First-principles data

| Crystal | System | Functional | Result |
|---|---|---|---|
| [Cu(NH$_{3}$)$_{2}$(OH)(H$_{2}$O)$_{2}$]⁺ cation in water | square pyramidal, doublet | B3LYP-D4/C-PCM with 12 explicit outer waters | average Cu–N distance for coordinated ammonia 2.028 Å; mean Cu–O(hydroxo) distance 1.961 Å; mean Cu–O(H2O) bond length 2.237 Å; number of H-bonds donated by the solute to the outer waters 8; H-bond count with outer waters (solute as acceptor) 4 |
| aqueous [Cu(NH3)(OH)] | linear, singlet | B3LYP-D4/C-PCM with 12 explicit outer waters | average Cu–N distance for coordinated ammonia 1.913 Å; mean Cu–O(hydroxo) distance 1.868 Å; number of H-bonds donated by the solute to the outer waters 2; H-bond count with outer waters (solute as acceptor) 2 |